RhIr₃Al₄ [P4/mmm] | DFT-r2SCAN | heat of formation -1.07 eV atom⁻¹
NaIn(CO₃)₂ [C2/c] | DFT-HSE06 | heat of formation -1.63 eV atom⁻¹
sodium hydrosulfide [R3m] | DFT-r2SCAN | heat of formation -0.81 eV atom⁻¹ [measured: NaHS (R-3m): formation enthalpy = -0.8253 eV/atom (298.15 K)]
BaPdN [P4₂/mmc] | DFT-r2SCAN | heat of formation -0.54 eV atom⁻¹
Hf3Nb4Pt [P4mm] | DFT-r2SCAN | heat of formation -0.27 eV atom⁻¹
Na2TlTaSe4 [I-42m] | r²SCAN+rVV10 | heat of formation -0.99 eV atom⁻¹
BaSb₈ [P4/mmm] | r²SCAN+rVV10 | heat of formation -0.17 eV atom⁻¹
LuAu2Si2 [I4/mmm] | DFT-r2SCAN | heat of formation -0.47 eV atom⁻¹